First-principles data

Formula, Symmetry, Functional, Result
SrMg4AgZn2, R-3m, r²SCAN, average Sr Bader charge 1.28 e; average Mg Bader charge 1.22 e; average Ag Bader charge -2.29 e; average Zn Bader charge -1.94 e
CaAu, "Cmcm, No. 63", r²SCAN, average Ca Bader charge 1.40 e; average Au Bader charge -1.40 e
Sr7Ge3, "P63mc, No. 186", r²SCAN, average Sr Bader charge 1.18 e; average Ge Bader charge -2.54 e
Cu3Ga2(SeO3)6, "P21/c, No. 14", r2SCAN+U, average Cu Bader charge 1.28 e; average Ga Bader charge 2.06 e; average Se Bader charge 2.11 e; average O Bader charge -1.14 e
La5Pt2As, I4/mcm, r²SCAN, average La Bader charge 1.21 e; average Pt Bader charge -2.10 e; average As Bader charge -1.83 e
Zr2Au6Zn, "C2/m, No. 12", r²SCAN, average Zr Bader charge 1.84 e; average Au Bader charge -0.71 e; average Zn Bader charge 0.59 e
HgVTeO6, "C2/c, No. 15", r²SCAN, average Hg Bader charge 1.20 e; average V Bader charge 2.19 e; average Te Bader charge 3.37 e; average O Bader charge -1.13 e
Cs2ZnP2Se6, P-1, r2SCAN+rVV10, average Cs Bader charge 0.81 e; average Zn Bader charge 0.79 e; average P Bader charge 0.42 e; average Se Bader charge -0.54 e
LiNiPdO4, "Imma, No. 74", r2SCAN+U, average Li Bader charge 0.90 e; average Ni Bader charge 1.45 e; average Pd Bader charge 1.50 e; average O Bader charge -0.97 e
MgVRu2, "P4/mmm, No. 123", r²SCAN, average Mg Bader charge 1.57 e; average V Bader charge 1.17 e; average Ru Bader charge -1.37 e
Ba2As6O11, P1, r²SCAN, average Ba Bader charge 1.69 e; average As Bader charge 1.73 e; average O Bader charge -1.25 e
MgZr2Au3, P4/mmm, r²SCAN, average Mg Bader charge 1.60 e; average Zr Bader charge 1.52 e; average Au Bader charge -1.54 e
LaBr2Cl, "P21/m, No. 11", r2SCAN+rVV10, average La Bader charge 2.06 e; average Br Bader charge -0.67 e; average Cl Bader charge -0.72 e
LiPdRhO4, "Imma, No. 74", r²SCAN, average Li Bader charge 0.91 e; average Pd Bader charge 1.44 e; average Rh Bader charge 1.40 e; average O Bader charge -0.94 e
Y4Pt3Cu, "Pmm2, No. 25", r²SCAN, average Y Bader charge 1.70 e; average Pt Bader charge -1.89 e; average Cu Bader charge -1.14 e
C12H16O4, "P-1, No. 2", r2SCAN+rVV10, average C Bader charge 0.33 e; average H Bader charge 0.05 e; average O Bader charge -1.20 e